DFT results

AlB5N3Sb3 in No. 5
functional: PBE+D3(BJ)
lattice parameter along the a axis: 8.820 Å
unit cell dimension b: 5.060 Å
c: 9.974 Å
ρ_calc: 3.689 g cm⁻³
average nearest-neighbor distance: 1.695 Å
angle between the a and c axes of the conventional cell: 99.06 deg

CoAuCu in No. 156, pressurized to 10 GPa
functional: GGA-PBEsol
net magnetization: 0.00 μ_B/atom

AlTaO4 (aluminium tantalate) in No. 115
functional: DFT-LDA
ρ_calc: 7.936 g cm⁻³
average nearest-neighbor distance: 1.893 Å
lattice parameter along the a axis: 3.354 Å
c: 5.057 Å
mean distance d_avg of the 4 nearest atoms from the Al site: 1.894 Å
experiment: AlTaO4 (alumotantite, Pbcn): density = 7.47 g/cm³

NiAu2O4 in No. 88, biaxially strained by -1% in the (001) plane
functional: GGA-PBE
strain component in the direction normal to (001): 0.968 %

Ce2RuAlO6 in P4/mmm
functional: MACE-MPA-0 (machine-learned potential)
mean atomic volume: 11.6 Å³ per atom

TaTi2Al6 in No. 21, pressurized to 10 GPa
functional: GGA-PBEsol
mean atomic volume: 15.3 Å³ per atom

In3AlGa2As6 in P31m
functional: PET-OMAD-S (machine-learned potential)
lowest zone-center optical phonon frequency (negative if imaginary): 46.09 1/cm

TiNbCo4Al2 in No. 123
functional: GGA-PBE
net magnetization: 0.38 μ_B/atom

In2B3N3P2 in Cm, at 5 GPa
functional: r2SCAN meta-GGA
lattice parameter along the a axis: 9.897 Å
unit cell dimension b: 3.198 Å
c: 7.841 Å
ρ_calc: 5.337 g cm⁻³
average nearest-neighbor distance: 1.748 Å
average In-site bond length (first coordination sphere): 2.134 Å

Nb4AlTe8 in F-43m, +3% biaxial strain in the (111) plane, other dimensions held
functional: GGA-PBEsol
DOS within ~0.4 eV of E_F: 0.541 states/eV per atom
strain energy per atom: 18.37 meV/atom
average in-plane stress (tensile positive): 3.838 GPa

GaIn3N4 in P-43m
functional: r2SCAN meta-GGA
mean atomic volume: 14.5 Å³ per atom

LiFeAsO4 in Pnma, on the lattice of LiFePO4
functional: GGA-PBEsol
largest atomic spin magnetic moment: 3.567 μB

B2NP in No. 115
functional: GFN1-xTB (tight binding)
directionally averaged hole effective mass (harmonic mean): 0.403 m_0
shear modulus (VRH average): 190.8 GPa
Hill-averaged Young's modulus: 450.6 GPa
elastic modulus C11: 512.4 GPa
elastic modulus C12: 48.36 GPa

ordered Sn0.75Ge0.25O2 in No. 12, -0.8% uniaxial deformation along [010]
functional: GGA-PBEsol
longest Sn–X distance (X = first-shell neighbor): 2.081 Å
average strain perpendicular to the loading direction: 0.296 %

AuTlSe2 in I-4m2, -0.5% biaxial strain in the (001) plane
functional: GGA-PBEsol
DOS within ~0.2 eV of E_F: 0.686 states/eV per atom
average Fermi velocity: 4.427 10⁵ m/s
strain energy per atom: 0.095 meV/atom
average in-plane stress (tensile positive): -0.099 GPa

Zn2As2O7 (zinc pyroarsenate) in No. 12
functional: r2SCAN meta-GGA
directionally averaged hole effective mass (harmonic mean): 1.584 m_0

ordered Hf0.5Zr0.5SnSe4, isolated sheet, uniaxially strained by +1.2% along a shortest lattice vector
functional: optB88-vdW
strain energy per atom: 1.163 meV/atom
uniaxial stress as force per unit width (positive for tension): 0.660 N/m

HfO2 in Pca21
functional: r2SCAN meta-GGA
remark: doubtful: it includes the strain energy of another functional's geometry
relative energy vs. the Pbca polymorph: 12.49 meV/atom

V2FeNi3Ga2 in No. 224
functional: GGA-PBE
mean atomic volume: 12.2 Å³ per atom

Cs2CdPbI6 in No. 225
functional: GGA-PBEsol
formation energy from the elements: -1.14 eV atom⁻¹

ZrMoTe4 in No. 10
functional: rev-vdW-DF2
mean atomic volume: 26.7 Å³ per atom

In2SbBi in P4mm, -1.2% biaxial strain in the (110) plane
functional: DFT-LDA
theoretical energy gap: 0.00 eV

lonsdaleite (C) in P63/mmc, -2% biaxial strain in the (0001) plane
functional: SCC-DFTB (tight binding)
theoretical energy gap: 6.72 eV
experiment: unstrained C (diamond, Fd-3m): band gap = 5.4 eV (298 K)

PtWSe4 in P2/m
functional: rev-vdW-DF2
ρ_calc: 8.913 g cm⁻³
average nearest-neighbor distance: 2.542 Å
lattice parameter along the a axis: 5.560 Å
unit cell dimension b: 3.547 Å
c: 6.567 Å
angle between the a and c axes of the conventional cell: 91.82 deg